Calculated properties

1. a-InGaZnO4 cooled at a rate of 3 × 10¹² K/s, O atom (bonded to 1 In, 1 Ga and 1 Zn; to 1 Ga and 2 Zn without the defect; 2.86 Å from the defect) at interstitial H (charge -1; as H on metal; nearest metals Zn at 1.7 Å, Ga at 1.8 Å, Ga at 3.0 Å, Zn at 3.3 Å and Ga at 3.3 Å): LAK on r²SCAN geometries (remark: such values missed their lab check; a learned potential made the glass; usually not the lowest form at this charge; includes a lasting rearrangement of the glass; the sign means little, as η is near 1) ¹⁷O NMR quadrupolar coupling parameter C_Q -2.68 MHz